HSE06 run on O interstitial near the interface of SiO₂ on both c-plane faces of 4H-SiC (model no. 3), 1.0 Å from interface 1 on the amorphous SiO₂ side, Si face (0001) of 4H-SiC, q = 0: 2 Si bonds, q = -2: 2 Si bonds (remark: one site in one model; its rebonding leaves an atom further out short of a bond; the defect moves or rebonds away from this site; this method missed its lab check) finished: isotropic C-13 hyperfine coupling of the atom with the most spin (charge state -1) = 87.1 MHz
PBEsol run on α-cristobalite SiO₂(101) with a single-silanol density of 4.9 nm⁻², band of the Si-O stretch of OH bonded to Si (mixed with the motion of the slab's own bonds; the lower in wavenumber of 2 such; one mode per cell) at the reacting site after the step O-Ru(C5H5)* + H2O → O-Ru(OH)* + CpH (earlier: RuCp2 binds at O-H and loses Cp as CpH), cell covering 1.6 square nanometres (remark: not checked against measurements; the product may have lower forms) finished: infrared intensity (per cell, field normal to the surface) = 3.4 km/mol
r²SCAN on r²SCAN+rVV10 geometries run on F-terminated amorphous HfO₂ (6.7 F nm⁻²), surface Hf atom (bonded to 5 O and F, and to Cl of the adsorbate; 3.4 Å below the adsorbate-free surface's top heavy atom) beside intact adsorbed TaCl5, adsorbed at a surface density of 0.84 × 10¹⁴ per cm² (remark: one small patch, and a learned potential made the glass; the surface is metastable, as it has a lower form) finished: Bader charge of Hf (ground state) = 2.62 e, Bader charge of Hf (with the core hole, counting its charge) = 2.76 e
r2SCAN run on Cu on the Si site at the Si-terminated CoSi₂(111)/Si-terminated 3C-SiC(111) coincidence interface, on the highest-compression Si site, 1 solute per 1.10 nm², 9:13 surface-cell ratio, 13.9° in-plane rotation, SiC under 1.5% and 1.5% strain (remark: not checked against measurements; an idealized interface, with no sites tried inside the SiC) finished: segregation energy from a substitutional site in bulk CoSi2 (negative if bound) = -0.02 eV
rev-vdW-DF2 run on iodine transfer to the surface (SiH₂I₂* → SiH₂I* + I*) on tetragonal WSi₂(112) with Si termination and an initial Si adatom density of 14.5 nm⁻², 1.24 nm² of surface per periodic cell (remark: this method missed its lab check on clean surfaces' barriers; the surface itself rearranges; the layer rearranges into a lower form than its reference; an adsorbed state may be short-lived; the barrier may be far too high, as the path may not begin at the reactant's lowest pose; the search may have missed a lower arrangement of the layer) finished: activation barrier from the adsorbed reactant = 0.35 eV
r²SCAN+rVV10 run on triclinic ordered GeSe₀.₇₅S₀.₂₅ (No. 2), Ar in an interstitial position (Arᵢ), alloy with ordered site occupancies (remark: the guest may have taken a host atom's site; this charge state isn't settled) finished: distance from the Ar atom to its nearest neighbour, Ge (charge 0) = 2.99 Å
RPBE at r²SCAN's lattice run on hexagonal La₂O₃ (No. 164), Y-for-La substitution paired with an Al-for-La substitution (YLa–AlLa), charge 0, C1 but nearly Cs symmetry, local vibrational mode: the 3rd highest of 4 (remark: its lab check passed, but had no case like this) finished: harmonic wavenumber = 637 cm-1
r²SCAN+rVV10 on rescaled PBEsol geometries run on cubic Cu (No. 225), foreign Ga atom on the (100) crystal face, (9 1̄ 1) vicinal without reconstruction, 11.4 Å wide terraces separated by steps running along [011], Ga–Ga spacing 7.6 Å parallel to the steps (remark: this method missed its lab check) finished: binding energy to the step (from its best terrace site to its best step site, positive if it gathers at steps) = 0.07 eV, change in the step energy per length (on moving the Ga from the terrace to the step) = -9 meV/Å, log10 of the ratio of its best step site's occupancy to its best terrace site's (dilute Boltzmann estimate at 25 °C) = 1.2, log10 of the ratio of its best step site's occupancy to its best terrace site's (dilute Boltzmann estimate at 200 °C) = 0.8, log10 of the ratio of its best step site's occupancy to its best terrace site's (dilute Boltzmann estimate at 400 °C) = 0.5